Simulation summary

At the r²SCAN level, an In atom (bonded to 4 O; 3.15 Å from the defect) at an O vacancy (charge 0; the missing O was bonded to 2 In, 1 Ga and 1 Zn; nearest metals Ga at 1.6 Å, Zn at 1.7 Å, In at 2.5 Å, In at 3.2 Å and Ga at 3.8 Å) in low-density amorphous structure of InGaZnO$_4$ at 5.24 grams per cubic centimetre (remark: not checked against measurements; a learned potential made the glass; with the core hole its sign may differ) shows an initial-state contribution to the In 1s binding energy shift from the average over In atoms in the defect-free film of 0.30 eV and an initial-state In 1s core-level shift (CLS) from the same atom's binding energy in the pristine structure of -0.04 eV.